Simulation summary

AsH4Br [P4/nmm] / HSE06+D3 (remark: doubtful: two programs disagree under rev-vdW-DF2) / m_h* (harmonic average over directions): 1.343 m_e